Calculated properties

Compound & Space group & Method & Volume per atom [Å3/atom] \\
\hline
Ir₂FeW & P4/mmm & HSE & 13 \\
GaIrTiMg & F4̄3m & HSE & 15 \\